Simulation summary

Formula & Symmetry & Theory & ΔE$_f$ [eV/atom] \\
\hline
LiInSeS & Pmm2 & DFT-HSE06 & -1.0 \\
Al2 Ba1 I6 Te1 & P1 & r²SCAN+rVV10 & -1.1 \\
Cs1 F6 Nb1 & R-3 & r²SCAN+rVV10 & -3.5 \\
CsCl-type VRu & - & r²SCAN+rVV10 & -0.3 \\
Ac1 Pt3 & Pm-3m & DFT-r2SCAN & -0.7 \\
F6 Hg1 Ni1 & R-3 & r²SCAN+U & -1.6 \\
Be1 Ge1 O4 Pb1 & I-4 & DFT-r2SCAN & -2.0 \\
In1 Li1 Mg4 & Cmmm & DFT-r2SCAN & -0.1 \\
Sr2SnTe3 & Immm & DFT-r2SCAN & -1.4 \\
pyrite-type RhTe$_2$ & - & DFT-r2SCAN & -0.4 \\
P1 S3 Y3 & I4$_1$32 & DFT-r2SCAN & -2.2 \\
Hf1 Sn2 Ti3 & P-6m2 & DFT-r2SCAN & -0.4 \\
Pd2 Sb1 Te1 & P-6m2 & DFT-r2SCAN & -0.4 \\
Y2ZrO2I4 & P3m1 & optB86b-vdW & -2.2 \\
Ba1 In2 Sb2 & P-6m2 & r²SCAN+rVV10 & -0.6 \\
Ag1 Al2 & I4/mmm & DFT-PBEsol & 0.0 \\